crystal	space group	case	method	result
trigonal B₆NP₅	P3m1	-	r²SCAN-L	hole mass (harmonic mean over directions) 0.353 m_e
orthorhombic Ta₂NbTiS₈ (tantalum niobium titanium sulfide)	Pmm2	-	TM	density of states within about 0.4 eV of the Fermi level 0.565 states/eV per atom; spin polarisation near the Fermi level 7.99 %; largest spin moment on one atom 0.297 μB
rhombohedral Cs₂Sn₂O₃ (cesium tin oxide)	R3̄m	-	PBEsol	lowest optical phonon at the zone centre (negative if imaginary) 35.11 cm⁻¹
tetragonal YAgSe₂ (yttrium silver selenide)	P4̄2₁m	-	LDA	formation energy -1.23 eV/atom
rhombohedral strontium carbonate (SrCO₃)	R3m	(112̄0) in-plane biaxial strain of -1.5%	MACE-MPA-0 (machine-learned potential)	energy relative to the unstrained cell 1.882 meV/atom; mean in-plane stress, positive in tension -1.503 GPa
trigonal K₃LuBi₂O₈ (potassium lutetium bismuth oxide)	P3̄m1	-	DD-r²SCANH	computed band gap 4.19 eV
hexagonal W-Ni compound WNi₃	P6₃/mmc	-	PBEsol	computed band gap 0.00 eV
orthorhombic Rb₂Cu₂HfS₄ (rubidium copper hafnium sulfide)	C222	-1.5% uniaxial deformation along [001]	HSE06	lattice constant a 5.782 Å; lattice constant b 13.57 Å; lattice constant c 5.679 Å; density 4.508 g/cm³; mean distance to the nearest neighbour 2.634 Å; shortest distance from Hf to its first shell of neighbours 2.378 Å